DFT results

Task: estimate the PBEsol result for orthorhombic V2Al5Ge5 [No. 63].
Answer: ρ_calc 5.13 g/cm³, E_hull (compound itself excluded from the hull) -15 meV per atom and N(EF) 0.30 per eV per atom

Task: estimate the r2SCAN result for EuGe2-type CaSi2.
Answer: ρ_calc 2.49 g/cm³, E_hull (compound itself excluded from the hull) 20 meV per atom, atomization energy per atom 4.22 eV per atom and N(EF) 0.16 per eV per atom
When CaSi2 (R-3m) is measured, the density is 2.5 g/cm³ (298 K).

Task: estimate the r2SCAN result for cubic Cd3BeTe4 [No. 215].
Answer: G 18 GPa and tensile modulus 48 GPa

Q: What does r2SCAN+rVV10 give for orthorhombic LuSc2 [No. 63]?
A: The ρ_calc is 5.62 g/cm³, the E_hull (compound itself excluded from the hull) is 10 meV per atom, the atomization energy per atom is 4.33 eV per atom and the N(EF) is 0.82 per eV per atom.

Q: What does HSEsol give for Cs8Sm8Ge7SiSe32 [P1]?
A: The volume per atom is 31 A^3/atom.

Task: estimate the PBEsol result for monoclinic Ta44MnB90 [No. 12] (remark: the magnetic order is undecided).
Answer: maximum local moment m_max 2.83 μ_B, net magnetization 0.03 T and magnitude of the spin polarisation P at the Fermi energy 1 %

Task: estimate the r2SCAN result for tetragonal K2ZnGeTe4 [No. 121].
Answer: volume per atom 33 A^3/atom

Q: What does r2SCAN give for Pd7Ag6 [R-3m]?
A: The E_form is 0.0 eV per atom.